First-principles data

Q: What does transition-state theory on rev-vdW-DF2//r2SCAN+rVV10 give for the reaction [CH3S]* + HfCl4 → Cl* + [CH3S]HfCl3 at a full inhibitor layer of methanethiol (bound by MeSH + OH* → CH3S* + H2O; 3.3 per nm²), less one molecule per cell, on amorphous HfO2 with 6.7 OH per nm² (1.19 nm² cell, gas at 10 Pa) (remark: not checked against measurements; from a constrained structure, not a true saddle; one patch of a glass that a learned potential made; the true top may be higher; with estimated vibrations)?
A: The decadic logarithm of the rate coefficient in s⁻¹ for reaction out of the adsorbed state at 250 °C is 6.7 and the log10 of the reaction probability per surface collision at 250 °C is -0.3.

Task: estimate the transition-state theory on ωB97M-V//r2SCAN+rVV10 result for the reaction O-H* + Ru(EtCp)2 → O-Ru(EtCp)* + EtCpH (Ru(EtCp)2 = bis(ethylcyclopentadienyl)ruthenium) at a full inhibitor layer of octylphosphonic acid (bound by OctPO3H2 + OH* → PC8H18O3* + H2O; 4.1 per nm²), less one molecule per cell, on amorphous SiO2 with 4.1×10¹⁴ OH/cm² (1.45 nm² cell, gas at 10 Pa) (remark: not checked against measurements; from a constrained structure, not a true saddle; one patch of a glass that a learned potential made; the reference layer relaxed to a lower form; the slab has a lower form; with estimated vibrations).
Answer: decadic logarithm of the rate coefficient in s⁻¹ for reaction out of the adsorbed state at 250 °C -23.0